First-principles data

orthorhombic lead(II,IV) oxide (Pb3O4) (Pbam), Ta_Pb (site 1 of 2), on 1 of 12 sublattice sites by r2SCAN+rVV10 (remark: doubtful) → total magnetic moment per cell 0.333 μB, largest local magnetic moment (spin contribution) 0.062 μB
hexagonal BeLa3LuS7 (P6_3), Br_S (site 1 of 3), on 1 of 14 sublattice sites by SOGGA (remark: doubtful) → total magnetic moment per cell 0.498 μB, largest local magnetic moment (spin contribution) 0.139 μB
tetragonal ZnInAlTe4 (I-4), Pb_In, on 1 of 8 sublattice sites by r²SCAN (remark: doubtful: the moment doesn't fit the electron count, so bands are partly filled on this k-mesh) → total magnetic moment per cell 0.750 μB, largest local magnetic moment (spin contribution) 0.090 μB
8H-silicon carbide (P6_3mc), Mn_Si (site 2 of 4), 12.5% Mn substitution by r2SCAN+SOC → total magnetic moment per cell 2.948 μB, largest local magnetic moment (spin contribution) 2.977 μB, maximum absolute local orbital moment 0.003 μB
rhombohedral perovskite potassium niobium oxide, Si_O, on 1 of 21 sublattice sites by GGA-PBEsol → total magnetic moment per cell 2 μB, largest local magnetic moment (spin contribution) 0.656 μB
monoclinic MgLu2TiO6 (P2_1/c), Bi_Ti, on 1 of 4 sublattice sites by HLE17 → total magnetic moment per cell 1 μB, largest local magnetic moment (spin contribution) 0.174 μB
cubic Be3ZnSe4 (P-43m), Cu_Zn, on 1 of 8 sublattice sites by GGA-PBEsol (remark: doubtful) → total magnetic moment per cell 0.244 μB, largest local magnetic moment (spin contribution) 0.069 μB
trigonal manganese ditelluride (MnTe2) (P-3m1), Fe_Mn, on 1 of 9 sublattice sites by HSE03 (remark: doubtful: the k-mesh, or the interpolation on it, may be too coarse) → total magnetic moment per cell 26.3 μB